{"compound": "InGaZnO4 in a low-density amorphous state at 4.75 g/cm³", "system": "O atom (bonded to 1 In, 1 Ga and 2 Zn; 3.47 Å from the defect) at interstitial H (charge +1; as a hydroxyl; nearest metals Zn at 2.4 Å, Ga at 2.5 Å, Ga at 2.6 Å, In at 2.8 Å and In at 3.0 Å)", "method": "HSE06 on r²SCAN geometries", "remark": "such values missed their lab check; a learned potential made the glass; includes a lasting rearrangement of the glass", "quadrupole coupling C_Q of ¹⁷O [MHz]": -2.48}